Compound  Symmetry  Functional  Shear modulus [GPa]  Young's modulus [GPa]  Poisson ratio  Density [g/cm³]  Hydrostatic bulk modulus [GPa]  Universal anisotropy index  measured
trigonal Y-Zn-Al compound Y3Zn2Al  P-3m1  r²SCAN  42.2  104  0.24  5.11  66.0  0.95  -
Ta4VMo5  P4/mmm  r²SCAN  71.5  195  0.36  12.9  239  0.87  -
rhombohedral Hf-Ni-Ga compound Hf3Ni8Ga  R3m  r²SCAN  79.7  210  0.32  11.4  191  0.23  -
tetragonal YRh4Ge6 (yttrium rhodium germanide)  I-42m  r²SCAN  63.5  166  0.31  8.10  147  0.57  -
rhombohedral Ba-Mg-In compound Ba3Mg2In7  R-3m  r²SCAN  24.8  61.1  0.23  5.93  38.2  0.03  -
orthorhombic Y-Sn-Bi compound Y5Sn2Bi2  Cmce  r2SCAN+rVV10  32.9  83.9  0.27  7.01  61.8  0.69  -
Y3Rh3InSn2  Amm2  r²SCAN  33.8  92.1  0.36  8.14  111  1.1  -
tetragonal Zr-Pd-Zn compound Zr8Pd3Zn  P4/mmm  r²SCAN  50.4  133  0.32  7.68  121  0.76  -
cubic ye'elimite (Ca4Al6O12(SO4))  -  r²SCAN  35.8  95.6  0.33  2.50  96.2  1.3  Ca4Al6O12(SO4) (cubic): density = 2.61 g/cm³
cubic Co-Pt-Cu compound CoPt6Cu  Fm-3m  r²SCAN  88.1  236  0.34  18.6  245  0.38  -
monoclinic Y5HfP6 (yttrium hafnium phosphide)  C2/m  r²SCAN  71.0  172  0.21  5.12  99.4  0.41  -
Er3NiSi3  C2/m  r²SCAN  72.1  177  0.22  8.06  107  0.10  -
tetragonal Fe-Co compound FeCo4  I4/mmm  r²SCAN  106  271  0.27  8.67  201  1.0  -
tetragonal Ti-Co compound Ti2Co  I4/mmm  r²SCAN  78.6  198  0.26  5.93  138  0.15  -
tetragonal CaFeIrSi2 (calcium iron iridium silicide)  I-4m2  r²SCAN  69.5  175  0.26  7.04  123  0.32  -
tetragonal Sc-Hf-Rh compound ScHfRh  P4/nmm  r²SCAN  48.6  128  0.32  9.56  117  0.25  -